Calculations on a lithium-on-strontium substitution (LiSr) in monoclinic Bi2O9Sr4 [P2_1/c] (Wyckoff 4e, x = 0.16, y = 0.0, z = 0.67) with r2SCAN with HSE06 band edges yield an unpaired-electron count n_unp at a net charge of +2 of 1, an unpaired-electron count n_unp at a net charge of +1 of 0.00 and an unpaired-electron count n_unp at a net charge of -1 of 0.00.